Task: estimate the rev-vdW-DF2 result for the elementary step CH₃CHC* + * → CH₂CHC* + H* on Mo(321) (remark: this method missed its lab check).
Answer: reaction barrier measured from the adsorbed reactant 0.18 eV

Q: What does RPBE//rev-vdW-DF2 give for the reaction Ru(cyclo[C(CHCH3)CHCHCHCH])* → Ru* + cyclo[C(CHCH3)CHCHCHCH]* on Ru(0001) (remark: the barrier may be too low, as DFT didn't follow the whole path)?
A: The reaction barrier measured from the adsorbed reactant is 0.45 eV.

Q: What does optB88-vdW//rev-vdW-DF2 give for the reaction Rh(Cp)* → Rh(cyclo[CCHCHCHCH])* + H* on Rh(211) (remark: the same calculation in rev-vdW-DF2 missed its lab check)?
A: The reaction barrier measured from the adsorbed reactant is 1.05 eV.

Q: What does r2SCAN+rVV10//rev-vdW-DF2 give for the surface reaction CH₃N(CH)CH_ads → CH₃NCH_ads + CH_ads over Ir(111) (remark: the same calculation in rev-vdW-DF2 missed its lab check)?
A: The reaction barrier measured from the adsorbed reactant is 0.91 eV.

Task: estimate the optB88-vdW//rev-vdW-DF2 result for BHOC(CF₃)(CHC(CF₃)(O))_ad → hfac_ad + BH_ad at the copper (111) surface (hfac: hexafluoroacetylacetonate) (remark: the same calculation in rev-vdW-DF2 missed its lab check).
Answer: reaction barrier measured from the adsorbed reactant 1.06 eV

Q: What does rev-vdW-DF2 give for Al(CH₃)ClI(a) → AlClI(a) + CH₃(a), Al₃Sc(111), Al/Sc termination (remark: this method missed its lab check)?
A: The reaction barrier measured from the adsorbed reactant is 1.01 eV and the transition-state energy referenced to the vapor-phase reactant is -1.07 eV.

Q: What does rev-vdW-DF2 give for the reaction iPr-dad* → 2 CH3CH(CH3)NCH* on Al/Ni-terminated NiAl(110) (iPr-dad: 1,4-diisopropyl-1,4-diazabutadiene) (remark: this method missed its lab check)?
A: The reaction barrier measured from the adsorbed reactant is 0.80 eV and the transition-state energy referenced to the vapor-phase reactant is -1.35 eV.

Q: What does rev-vdW-DF2 give for the reaction CH3NCH* → CH3N* + CH* on W(110) (remark: this method missed its lab check)?
A: The reaction barrier measured from the adsorbed reactant is 0.59 eV.

Task: estimate the RPBE//rev-vdW-DF2 result for the reaction Mo(N(CH3)2)3(NH2)* → Mo(N(CH3)2)2(NH2)* + N(CH3)2* on Mo/N-terminated β-Mo2N(001) (remark: the barrier may be too low, as DFT didn't follow the whole path).
Answer: reaction barrier measured from the adsorbed reactant 0.95 eV

Task: estimate the optB88-vdW//rev-vdW-DF2 result for the elementary step CH₃CH₂CH₂CH₃* + * → CH₃CH₂CH₂CH₂* + H* on NbSi₂(101̄2) with Si termination (remark: the same calculation in rev-vdW-DF2 missed its lab check; the surface itself rearranges).
Answer: reaction barrier measured from the adsorbed reactant 1.29 eV and transition-state energy referenced to the vapor-phase reactant 0.79 eV